First-principles data

[DFT-HSE06] CdCl6Cs2Sr (Fm-3m, No. 225), (110) biaxial strain, ε = -0.8%: cell volume per atom = 33 Å3/atom
[SG4] AlGaS2Se (Cm, No. 8), (100) biaxial strain, ε = +1%: cell volume per atom = 23 Å3/atom
[GW (G₀W₀@r2SCAN)] Al4As6In3Sb (Cm, No. 8): calculated band-gap energy = 1.3 eV
[r2SCAN+rVV10] Co2Ni4AlGe5 (I4/mmm): cell volume per atom = 12 Å3/atom
[DFT-PBEsol] Al4AsP2Sb (Pmm2, No. 25): polycrystalline P-wave velocity = 6.149 km s⁻¹, polycrystalline transverse sound velocity = 3.433 km s⁻¹, Debye temperature from elastic wave velocities = 399.8 K
[DD-RSH-CAM] F5InSn (Immm, No. 71), (001) biaxial strain, ε = -0.75%: calculated band-gap energy = 4.8 eV
[DFT-HSE06] CGe2Sn3 (I-4m2, No. 119), +1% strain applied along the [001] axis: softest optical mode frequency at q = 0 (negative if unstable) = 52.84 1/cm
[MEAM (force field)] CoFeMn2 (Pmm2, No. 25), under an applied pressure of 4 GPa: cell volume per atom = 12 Å3/atom
[DFT-r2SCAN] Al5As3P2 (I-4m2, No. 119), (110) biaxial strain, ε = +1%: calculated minimum vertical band gap = 1.879 eV
[DFT-r2SCAN] AuCdGaTe3 (Cm, No. 8): cell volume per atom = 32 Å3/atom
[DFT (LDA)] NbGa (Cmcm): cell volume per atom = 16 Å3/atom
[MACE-MPA-0 (machine-learned potential)] InLu3Mg2 (P-3m1, No. 164): C44 = 22.47 GPa, ω_max(Γ) of the simulation cell = 203.7 1/cm, ν (Hill average) = 0.289, polycrystalline P-wave velocity = 3.406 km s⁻¹, polycrystalline transverse sound velocity = 1.855 km s⁻¹, Debye temperature from elastic wave velocities = 209.2 K
[optB86b-vdW] B2NP (P-4m2), at 8 GPa (remark: without LO-TO splitting): maximum zone-center phonon frequency (no LO-TO splitting) = 931 1/cm
[PET-OMat-S (machine-learned potential)] BaSr3SbBr5 (Imm2), -2.4% biaxial strain in the (010) plane, other dimensions held: E(ε) − E(0) = 7.960 meV/atom, average of the two in-plane principal stresses (tension taken as positive) = -1.456 GPa
[BEEF-vdW] SnSbSe (Pmn21): electronic DOS in a window of about ±0.2 eV centered on the Fermi energy = 0.467 states/eV per atom
[DFT-HSE06] Hf2S2Se4Zr (C2, No. 5) (remark: doubtful: it includes the strain energy of another functional's geometry): formation energy per atom = -1.6 eV/atom
[vdW-DF-C09] TiPdCu2 (Pmmn): electronic DOS in a window of about ±0.2 eV centered on the Fermi energy = 0.626 states/eV per atom
[DFT-PBEsol] CPbSiSn (R3m, No. 160): cell volume per atom = 22 Å3/atom
[DFT-r2SCAN] Ba2CoGa (R3m, No. 160), +1% strain applied along the [11-20] axis (remark: without LO-TO splitting): maximum zone-center phonon frequency (no LO-TO splitting) = 186 1/cm
[DFT-HSE06] NaPVO4 (I-4): magnetic moment = 0.4 μB per atom
[DFT (LDA)] AuHfNi4 (F-43m, No. 216): cell volume per atom = 12 Å3/atom
[optB86b-vdW] BNb (P21/m, No. 11): electronic DOS in a window of about ±0.4 eV centered on the Fermi energy = 0.249 states/eV per atom
[DFT-HSE06] CCsFO3Sr (P-6m2, No. 187): lattice constant a = 5.397 Å, unit-cell parameter c = 4.955 Å, mass density = 3.979 g/cm^3, average nearest-neighbor distance ⟨d_NN⟩ = 1.883 Å
[DFT-HSE06] In4BiP3 (P-43m): calculated band-gap energy = 0.2 eV
[DFT-r2SCAN] Na4SSe (R-3m): mean κ_lat (T = 300 K) = 3.292 W/m-K, lattice contribution to the thermal conductivity normal to the c axis at room temperature = 3.348 W/m-K, c-axis lattice thermal conductivity at room temperature = 3.180 W/m-K, isotropic average of the lattice thermal conductivity tensor at room temperature in the absence of isotopic disorder = 3.315 W/m-K
[DFT-HSE06] FeNiPt2 (P4/mmm, No. 123), -1.5% strain applied along the [001] axis: softest optical mode frequency at q = 0 (negative if unstable) = 107.5 1/cm
[DFT-HSE06] LiOsPbTa (F-43m, No. 216): calculated minimum vertical band gap = 1.986 eV
[DFT-r2SCAN] Cu4Sb2Sr (R-3m, No. 166), keeping the SrCu4As2 lattice: softest optical mode frequency at q = 0 (negative if unstable) = 50.00 1/cm
[RPA@r2SCAN] Bi3GaO (Pm-3m, No. 221): formation energy per atom = 0.0 eV/atom
[DFT-r2SCAN] AlBeGaTe4 (I-4, No. 82), (001) biaxial strain, ε = -0.8%: softest optical mode frequency at q = 0 (negative if unstable) = 72.41 1/cm
[r2SCAN+rVV10] CrIr8Mo (P4/m, No. 83): magnetic moment = 0.2 μB per atom
[SCAN] NbAl2 (P6/mmm): electronic DOS in a window of about ±0.4 eV centered on the Fermi energy = 0.619 states/eV per atom